DFT results

With r2SCAN+rVV10, we obtain for Pb adatom on a free-standing 1T-HfS₂ monolayer containing a single top-layer S vacancy (where it lands from below) a Bader charge of Pb of 0.79 e, a minimum Pb–S distance of 2.70 Å and a minimum Pb–Hf distance of 3.10 Å.
With r2SCAN (VASP), we obtain for Pb solute atom at an Au lattice site, coherent TB on (111), in gold [Fm3̄m] a lead Bader net charge at the nearest site to the fault plane of 0.7 e, a d_min(Pb–Au) at the site closest to the fault plane of 2.985 Å, an off-site shift Δr(Pb) at the site closest to the fault of 0.00 Å, a Bader charge of Pb far from the fault of 0.7 e, a smallest lead–gold separation well away from the fault of 2.979 Å and an off-center displacement of Pb far from the fault of 0.00 Å.